Compound  Symmetry  System  Theory  Remark  Result
PbLaZnNbO6  R3  -  HSE06  -  E_f -2.40 eV per atom
NbW3S8  R-3m, no. 166  -  GFN1-xTB (tight binding)  -  incompressibility 53 GPa
Ga3BN4  P-43m, no. 215  -  WC  doubtful: it includes the strain energy of another functional's geometry  enthalpy of mixing ΔH_mix from the F-43m end members BN and GaN 191.8 meV atom⁻¹
aluminum orthovanadate  F-43m, no. 216  -  r2SCAN  -  computed minimum direct band gap 3.898 eV
Na3BiSe4  Cmmm  -  PET-OMAD-S (machine-learned potential)  -  incompressibility 29 GPa
Li2BaSbP  I4mm, no. 107  -  SOGGA  -  E_f -0.78 eV per atom
TaPt8  I4/mmm  +1.6% uniaxial strain along [100]  EAM (force field)  -  lowest zone-center optical phonon frequency (negative if imaginary) 71.80 1/cm
Ni2CuSi  I4/mmm, no. 139  -  PET-OMat-S (machine-learned potential)  -  E_f -0.35 eV per atom